Computed values

cesium thallium aluminum hydride Cs2TlAlH6 (#225) by DFT-r2SCAN → electron band mass 0.55 m_e
lithium manganate (#12) by r²SCAN+U → electron band mass 0.97 m_e
rubidium lithium copper fluoride RbLiCuF6 (#74) by DFT-r2SCAN → electron band mass 1.40 m_e
GaPO4 (I-4) by DFT-r2SCAN → electron band mass 0.56 m_e